Within DFT-PBE, AuCu2AsSe3S in Cm, monoclinic (ε_[001] = -1.5%, uniaxial) is found to have a N(E) within ~0.2 eV of EF of 0.516 states/eV per atom, a strain energy of 0.294 meV atom⁻¹ and a uniaxial stress σ (positive in tension) of -0.292 GPa.
B1 silver bromide ((111) biaxial strain, ε = -0.5%) was studied in PW91, where its strain energy equals 0.156 meV atom⁻¹ and its average in-plane stress (tensile positive) equals -0.184 GPa.
Within DFT (r2SCAN), Rb5Mn3O6 in I-42d, tetragonal is found to have a maximum site-projected spin moment of 4.290 Bohr magnetons.
Tl2Co2B2O7 in P-31c, trigonal was studied in PBE+U, where its volume per atom equals 13.7 A^3/atom.